DFT results

- Hg2MgSe4Zn in P-42m: DFT (PBEsol) elastic constant C33 63.13 GPa, elastic constant C44 24.82 GPa, Poisson's ratio (Hill average) 0.355, longitudinal speed of sound in a polycrystal 3.453 km/s, transverse speed of sound in a polycrystal 1.636 km/s, elastic Debye temperature 184.0 K
- AlInPSb in P2221: HSE06 hybrid DFT longitudinal speed of sound in a polycrystal 4.869 km/s, transverse speed of sound in a polycrystal 2.726 km/s, elastic Debye temperature 300.4 K
- BaF6Si in Fm-3m: N12 Poisson's ratio (Hill average) 0.338
- SnSi3 in P-6m2, +1% uniaxial strain along [0001]: DFT (PBEsol) (remark: without LO-TO splitting) highest zone-center phonon 454 cm⁻¹